Computed values

compound, symmetry, functional, calculated band gap [eV]
PbGeO2, "Cm, #8", rev-vdW-DF2, 1.53
Li2TaSbO6, R3, PBE0@PBE, 5.69